Simulation summary

r2SCAN meta-GGA predicts that InAs (F-43m) with Sb on 3.12% of the As sites (5.6×10²⁰ cm⁻³) (periodic array of neutral dopants, at the undoped r2SCAN+rVV10 lattice) (remark: not checked against measurements) has a mean linear lattice strain if the cell were freed of 0.223 %, a linear lattice strain per dopant density of 4.01 Å³ and a calculated change in the band gap from the dopants' lattice strain alone of -0.037 eV.

optB88-vdW//rev-vdW-DF2 gives isomerization of cyclic CCCHCHCH(ads) to CHCHCHCC(ads) over Hf/N-terminated HfN (100) (remark: the same calculation in rev-vdW-DF2 missed its lab check; the saddle has no imaginary mode on a rigid slab; the barrier may be too low, as DFT didn't follow the whole path) an activation barrier from the adsorbed reactant of 1.13 eV.

RPBE ΔSCF on r2SCAN+rVV10 geometries gives a surface Cu atom (bonded to 9 Cu, and to Ti of the adsorbate; level with the adsorbate-free surface's top heavy atom) beside intact adsorbed Ti(OMe)4 on uncovered (111) face of copper (coverage = 1.14/nm2) (remark: its lab check passed, but had no case like this) a core-level Cu 2p3/2 binding energy (from the Fermi level, calibrated to one measured line) of 932.62 eV and a core-level Cu 2p3/2 binding-energy shift (relative to the substrate's own line) of -0.19 eV.

rev-vdW-DF2 gives the decomposition of SiH2Cl2* into SiHCl2* and H* over Si-terminated C54 TiSi2(111) with CH3 preadsorbed at 10.3 × 10¹⁴ cm⁻² (periodic surface cell of 1.36 square nanometres) (remark: this method missed its lab check on clean surfaces' barriers; the surface itself rearranges; the layer rearranges into a lower form than its reference; an adsorbed state may be short-lived; the layer has a lower arrangement that the search missed; counts from the reactant's rearranged layer; may include a further rebuilding of the surface; the barrier may be too low, as DFT didn't follow the whole path) an activation barrier from the adsorbed reactant of 1.75 eV.

PBEsol on HSE06 geometries predicts that F on O's site next to Ti on Hf's site in monoclinic HfO2 (P21/c) (charge -1, spin 1, on the O site with 3 Hf at a mean 2.08 Å, about C1 symmetry, nucleus: Hf with 7 O at 2.07 to 2.27 Å, 3.31 Å from the atom with the most spin) has a net spin on the atom (in its Voronoi cell) of 0.023 electrons.

HISS gives interstitial H in amorphous In-W oxide (In:W = 14:1) (mean over sites) (remark: a learned potential made the glass; not checked against measurements; single trapped electrons weren't searched, and may be lower in hybrids) a transition level below conduction band (+1/-1, counting only the hydride at -1) of -0.79 eV.

rev-vdW-DF2 gives the band of the rock of CH3 bonded to Ru and Si (the 3rd highest in wavenumber of 3 such; 2 modes per cell) at the reacting site before the step SiMe3* → SiMe2* + Me* (earlier: SiMe3(NMe2) dissociates at its bond to NMe2) on bare Ru(0001) (1.0 nm² cell) (remark: such values missed their lab check in r2SCAN+rVV10) a harmonic wavenumber (intensity-weighted mean) of 683 cm-1.

HSE06 hybrid DFT predicts that an O atom (bonded to 3 Zr at 2.07 to 2.19 Å; 1.6 Å from the defect's centre; 2.6 Å into the amorphous ZrO2 from the interface) at an O vacancy (charge +2; 4.1 Å into the amorphous ZrO2 from the interface) in a stack of amorphous ZrO2 on amorphous Al2O3 (remark: one small model of the interface; includes a wider rearrangement of the stack) has an intrinsic-atomic-orbital (IAO) charge of O (ground state) of -0.79 e.

HISS predicts that a substitutional rhenium impurity at the indium site in bixbyite In2O3 (Ia-3, No. 206) (In site with 6 O ligands, mean bond length 2.18 Å, net spin moment 2 μB when the charge is +2 and 3 μB when it is +1, metastable geometry at charge +2) (remark: such values missed their lab check) has a vertical emission energy if radiative (electron capture at charge +2) of 0.37 eV and a vertical photoionization energy (electron release from charge +1) of 2.47 eV.

PBE0-D3(BJ)//ωB97X-D3(BJ) gives the gas-phase ligand exchange AlF3 + Si(CH3)3(N(CH3)2) → Al(N(CH3)2)F2 + SiF(CH3)3 (remark: not checked against measurements; the saddle lies below the separated products) an activation enthalpy at 298 K (from separated reactants, singlet path) of -53.0 kJ/mol.

rev-vdW-DF2 predicts that the band of the O-H stretch of OH bonded to Ge (one mode per cell) at the reacting site before the step Ge-O-H* + Hf(NMe2)4 → Ge-O-Hf(NMe2)3* + HNMe2 (earlier: GeCl4 binds at O-H and loses Cl as HCl, then H2O replaces the grafted group's Cl with OH, releasing HCl (three times)) on α-cristobalite SiO2(101) with 4.9 single silanols per nm² (1.6 nm² cell) (remark: not checked against measurements) has an infrared intensity (per cell, field normal to the surface) of 60 km/mol.

r2SCAN-D4//ωB97X-D3(BJ) predicts that the gas-phase abstraction TaH3Cp2 + NH2 → TaH2Cp2 + NH3 (remark: the same calculation in ωB97M-V missed its lab check on activation energies; strong spin-orbit coupling is left out) has an activation enthalpy at 298 K (from separated reactants, doublet path) of -17.5 kJ/mol.

r2SCAN+rVV10 predicts that a top Ga atom (originally bonded to 3 N and 2 Cl) carrying 1 CF3COO (the surface has 1 Cl fewer) on (0001) surface of GaN with an Cl : top-Ga ratio of 3 : 4 (in-plane supercell area: 1.05 nm2) (remark: the polar slab has an unscreened field) has a Bader charge of the Ga atom of 1.75 e, a total Bader charge of the ligands of -0.72 e, an outward displacement of the Ga atom of -0.18 Å, a length of the Ga atom's shortest bond to the surface of 1.92 Å and a number of the Ga atom's remaining bonds to the surface of 3.

HSE06 hybrid DFT predicts that oxygen interstitial close to the SiO2/Si3N4 interface (1.5 Å from interface 2 in a-Si3N4, bonded to 3 Si for q = +2 and to 2 Si for q = -2) (remark: one site in one model; shallow levels aren't counted; includes a wider rearrangement of the stack; the defect moves or rebonds away from this site; its depth differs with its charge) has a stable charge with the Fermi level at the VBM of amorphous Si3N4 of 1 e and a stable charge with the Fermi level at the CBM of amorphous Si3N4 of -2 e.

DFT (PBEsol) gives t-phase ZrO2 (P42/nmc) with 12.5% Sc (cation-site basis) and 3.12% compensating O vacancies (O-site basis) (coherent with the (001) plane of the polar phase at -2% biaxial strain, in its own most stable orientation, one SQS supercell (Zr28Sc4O62)) (remark: not checked against measurements) a shortest edge of the pseudocubic cell of 4.952 Å, a middle edge of the pseudocubic cell of 5.114 Å and a longest edge of the pseudocubic cell of 5.152 Å.

ωB97M-V//r2SCAN+rVV10 gives OH adsorbed on AlN(0001), with three F for every four top Al atoms (coverage 1.00 per nm², intact) (remark: not checked against measurements; the slab has an unscreened polarization field; a bond of the surface opens) an adsorption energy (negative if bound) of -2.33 eV.